## Ca2Pd6Sn [P-3m1], (0001) surface, 11.9 Å film
r²SCAN+D3(BJ)+SOC results
work function φ: 4.53 eV

## Ti6RhNi5(100) surface [C2/m, no. 12], film thickness 6.4 Å
r2SCAN results
work function φ: 4.05 eV